First-principles data

Task: estimate the optB88-vdW result for NaAsSe2 in R-3m (remark: doubtful: it includes the strain energy of another functional's geometry).
Answer: ΔE_f -0.6 eV per atom

Task: estimate the SevenNet-l3i5 (machine-learned potential) result for NiPdAu2Sn8 in I4/mmm.
Answer: ΔE_f -0.2 eV per atom

Q: What does LAK give for Sc3Cu2Zn in P4/mmm (remark: doubtful: it includes the strain energy of another functional's geometry)?
A: The ΔE_f is -0.3 eV per atom.

Task: estimate the DFT-HSE06 result for Pd2CuIn in P4/mmm (remark: doubtful: it includes the strain energy of another functional's geometry).
Answer: ΔE_f -0.6 eV per atom

Task: estimate the PET-MAD-S 1.6+D3(BJ) (machine-learned potential) result for Mg2CdTe3 in Cmc2_1.
Answer: ΔE_f -0.9 eV per atom

Q: What does DFT (LDA) give for Na2SiP2 in Ibam (remark: doubtful: it includes the strain energy of another functional's geometry)?
A: The ΔE_f is -0.4 eV per atom.

Task: estimate the AM05 result for InGaB2P4 in Amm2.
Answer: ΔE_f 0.0 eV per atom

Q: What does DFT-r2SCAN give for AgCuAl2S4 in I-42m?
A: The ΔE_f is -0.9 eV per atom.